Calculations on the bond scission of adsorbed MoF6 that gives MoF5* and F* on molybdenum (321) with r²SCAN+rVV10//rev-vdW-DF2 (remark: the same calculation in rev-vdW-DF2 missed its lab check; it probably has a faster way to split; no saddle, as the path falls straight to the products; a reactant or product has no intact minimum; further bonds break past the saddle) yield an energy of the proposed path's top relative to the gas-phase reactant of -4.10 eV. Calculations on the bond scission of adsorbed SiH3CH3 that gives SiH2CH3* and H* on ruthenium (0001) with RPBE//rev-vdW-DF2 (remark: it probably has a faster way to split; no saddle was found on the path; a reactant or product has no intact minimum) yield an energy of the proposed path's top relative to the gas-phase reactant of -1.42 eV.